DFT results

LDA on r2SCAN+rVV10 geometries gives a polar o-phase (Pca21) ZrO2 (001) film with 6 layers of metal ions and vacuum on both sides (polar axis c, 1×2 cell, with 2 × (OH⁻ added on the positive face and H⁺ added on the negative face), doped with 2 N for O and 1 O vacancy per 53 Å² cell, dopants in the middle layers) (remark: not checked against measurements; the doped film is only metastable) a dissolution energy of N from NH3 with formation of H2O of 3.019 eV per N.

LDA on r2SCAN+rVV10 geometries gives a free-standing (101) film of 6 cation layers cut from tetragonal (P42/nmc) HfO2 (indexed on a 3.6 × 3.6 × 5.2 Å cell, bare, doped with 2 N for O and 1 O vacancy per 45 Å² cell, dopants in the middle layers) (remark: not checked against measurements; the doped film is only metastable) a dissolution energy of N from NH3 with formation of H2O of 2.949 eV per N and an absolute change in vacuum-level offset upon doping of 0.30 eV.